| formula | space group | system | functional | remark | result |
|---|---|---|---|---|---|
| Ni2TiZrGe4 | P4mm | external pressure of 10 GPa | HISS | - | volume 14.1 Å³/atom |
| AlGa3In3As7 | R3m | - | PBEsol | - | volume 25.0 Å³/atom |
| Ag2BaSi2 | I4/mmm | biaxial ε_∥ = +1%, (110) plane | PBEsol | - | density of states within about 0.2 eV of the Fermi level 0.361 states/eV per atom; energy relative to the unstrained cell 1.802 meV/atom; mean in-plane stress, positive in tension 1.360 GPa |
| Ru (ruthenium) | R-3m | - | r2SCAN | - | resistivity times mean free path, ρλ (in the basal plane) 4.622 10⁻¹⁶ Ω m²; resistivity times mean free path, ρλ (along c) 8.785 10⁻¹⁶ Ω m² |
| Zr3SiSe | Cmcm | - | LDA | - | density of states within about 0.2 eV of the Fermi level 0.608 states/eV per atom |
| InHg2AgSe4 | I-42m | - | r2SCAN | - | volume 28.8 Å³/atom |
| Tl2In3Br3I2 | C2/m | - | r2SCAN | - | formation energy -0.83 eV/atom |
| Ga4Se3S | P63mc | - | SevenNet-0+D3(BJ) (machine-learned potential) | - | bulk modulus 28 GPa |
| YScAl2N4 | R3m | -1.6% biaxial strain in the (10-10) plane | SevenNet-0 (machine-learned potential) | - | volume 10.8 Å³/atom |
| AlCuPtTi | F-43m | - | PBEsol | doubtful | resistivity at 300 K 152.0 μΩ cm |
| ordered Si1.5Ge1.5N4 | R-3m | - | MACE-MPA-0 (machine-learned potential) | without LO-TO splitting | highest zone-center phonon 885 cm-1 |
| ordered Sn0.5Ge0.4Si0.1 | Imm2 | applied [001]–[100] shear of +0.75% | r2SCAN | - | density of states within about 0.2 eV of the Fermi level 0.047 states/eV per atom; energy relative to the unstrained cell 0.206 meV/atom; shear stress 0.309 GPa |
| SrSnTeO6 | P312 | - | HSE06 | without LO-TO splitting | highest zone-center phonon 708 cm-1 |
| Ti2Pd2Ni2InAl | P-4m2 | on the lattice of Ti2Pd2Au2InAl | PBEsol | - | density of states within about 0.2 eV of the Fermi level 0.879 states/eV per atom |
| ZnNa4As2 | R-3m | - | PBEsol | - | hole mass (harmonic mean over directions) 0.663 m_e; shear modulus (Hill average) 10.80 GPa; Young's modulus (Hill average) 27.95 GPa; elastic constant C11 44.85 GPa; elastic constant C12 10.82 GPa |
| Mn4TiSc | F-43m | (111) plane strained biaxially by -3%, remaining dimensions unchanged | mBEEF | doubtful | magnetic moment 0.44 μB/atom |
| In2Zn2SrBa | Cm | - | HSE06 | - | density of states within about 0.4 eV of the Fermi level 0.483 states/eV per atom; highest zone-centre vibration of the computed cell 144.5 cm⁻¹; energy of mixing from BaZnIn and SrZnIn in the C2/m structure 5.694 meV/atom |
| InCoIrLu | F-43m | - | PBEsol | - | bulk modulus 160 GPa |
| Tl3OI | Pm-3m | - | LDA | doubtful | lowest optical phonon at the zone centre (negative if imaginary) -265.8 cm⁻¹ |
| WTa2B6 | R-3m | - | PET-OMAD-S (machine-learned potential) | - | bulk modulus 276 GPa |
| SnCaKRbO4 | P2/m | - | r2SCAN | - | mean distance from K to its 6 nearest neighbours 2.706 Å; mean distance from Rb to its 6 nearest neighbours 2.877 Å |
| Ca2AsCl | P4/mmm | - | r2SCAN | - | electron effective mass 0.21 m_e |
| Pb3MgS2Se2 | R-3m | - | PET-OMAD-S (machine-learned potential) | without LO-TO splitting | highest zone-center phonon 254 cm-1 |
| HgRb4P2 | R-3m | - | r2SCAN | - | formation energy -0.47 eV/atom |